Computed values

Within r2SCAN+rVV10, Ba2GeSb4S10 (P42/mbc) (at 300 K) is found to have a lattice thermal conductivity κ_L of an individual 100 nm crystallite along the a axis of 0.48 W m⁻¹ K⁻¹, a κ_L along b in a single 100 nm grain of 0.48 W m⁻¹ K⁻¹ and an intragranular κ_lat along the c axis (grain size 100 nm) of 0.62 W m⁻¹ K⁻¹.
HoNiSi2 (Cmcm) was studied in DFT-r2SCAN, where its intrinsic resistivity at 300 K equals 18.0 uOhm cm.
CuMnInSe3 (Cm) was studied in r2SCAN+rVV10 (remark: without LO-TO splitting), where its highest optical phonon frequency at Γ equals 235 cm-1.
Within r2SCAN+U, double perovskite Nd2CoMnO6 (300 K) is found to have a lattice thermal conductivity (k_L) of 5.8 W m⁻¹ K⁻¹, an isotopically pure lattice thermal conductivity of 5.8 W m⁻¹ K⁻¹, a lattice thermal conductivity κ_L for 100 nm grains of 3.6 W m⁻¹ K⁻¹, a phonon thermal diffusivity of 2.1 mm²/s, a volumetric heat capacity at constant volume of 2.83 MJ/(m³ K) and a heat-capacity-weighted mean anharmonic linewidth relative to frequency (%) of 2.1.
Ga4SnO8 (C2/m) was studied in DFT-r2SCAN, where its one-dimensional rms displacement of Ga atoms at 298 K equals 0.064 Å, its one-dimensional rms displacement of Sn atoms at 298 K equals 0.060 Å and its one-dimensional rms displacement of O atoms at 298 K equals 0.075 Å.
Within HSE06 with spin–orbit coupling, p-type conduction in BeAlSiO4(OH) (P21/c) is found to have a S (300 K, doping 1e+18 cm⁻³) of 732 μV/K, a S (300 K, doping 1e+19 cm⁻³) of 534 μV/K, a S (300 K, doping 1e+20 cm⁻³) of 336 μV/K and a S (300 K, doping 1e+21 cm⁻³) of 140 μV/K.
MnTa2Se4 (C2/m) (300 K) was studied in DFT-r2SCAN (remark: metallic, and in good metals electrons carry most of the heat; the lattice part leaves out scattering by electrons, so may be too high), where its κ_L along a equals 2.0 W m⁻¹ K⁻¹, its κ_lat (b axis) equals 4.3 W m⁻¹ K⁻¹ and its phonon thermal conductivity parallel to c equals 3.4 W m⁻¹ K⁻¹.
Within DFT-r2SCAN, BaNiO2 (Cmcm) is found to have a square root of the 1D mean-square displacement of O at 0 K of 5.7 pm, a square root of the 1D mean-square displacement of O at 300 K of 9.5 pm, a square root of the 1D mean-square displacement of Ni at 0 K of 4.0 pm, a square root of the 1D mean-square displacement of Ni at 300 K of 8.3 pm, a square root of the 1D mean-square displacement of Ba at 0 K of 4.0 pm and a square root of the 1D mean-square displacement of Ba at 300 K of 10.7 pm.
TiNb3O6 (R-3) was studied in r2SCAN+U, where its one-dimensional rms displacement of Ti atoms at 298 K equals 0.061 Å, its one-dimensional rms displacement of Nb atoms at 298 K equals 0.053 Å and its one-dimensional rms displacement of O atoms at 298 K equals 0.073 Å.
Within DFT-r2SCAN, ZnRuSbO6 (P42nm) (600 K) is found to have a frequency at 50% cumulative lattice thermal conductivity of 77 cm-1 and a frequency at 90% cumulative lattice thermal conductivity of 195 cm-1.
Cu8O7 (Cm) (300 K) was studied in DFT-r2SCAN, where its κ_L along a equals 7.7 W m⁻¹ K⁻¹, its κ_lat (b axis) equals 12 W m⁻¹ K⁻¹ and its phonon thermal conductivity parallel to c equals 7.0 W m⁻¹ K⁻¹.
Ca4SbAsO (I4mm) was studied in DFT-r2SCAN, where its closest Ca–O contact distance equals 2.30 Å, its closest Ca–As contact distance equals 2.95 Å and its closest Ca–Sb contact distance equals 3.18 Å.